Calculations on perovskite SrTiO$_3$:Ca,Hf (4 Ca_Sr + 4 Hf_Ti per 8 f.u.) (P1, one SQS, σ$_{ij}$ = 0, pseudocubic frame with a ≤ b ≤ c) with PBEsol on r²SCAN+rVV10 geometries (remark: not checked against measurements) yield a mean Z*$_{aa}$(O) of -2.90 e, an average Born dynamical charge of O along b of -2.84 e and a mean Z*$_{cc}$(O) of -2.83 e.

Calculations on the recoil ejection of MoF from the surface of initially bare Mo(110), then modified (added F: 3.6 per nm²) (kick along the outward normal to the group MoF as a whole with ligands that it shared with its neighbours, which has 10 Mo-Mo and 2 F-Mo bonds to the surface and whose Mo lies 1.43 Å below the highest atom, 0.84 nm² cell at 0 K, one trajectory after a recoil of 9.093 eV) with r²SCAN molecular dynamics yield an outward z-displacement of MoF at time 147.11 fs of 3.50 Å, an outward z-displacement of MoF at time 194.71 fs of 4.01 Å and an outward z-displacement of MoF at time 260.09 fs of 4.52 Å.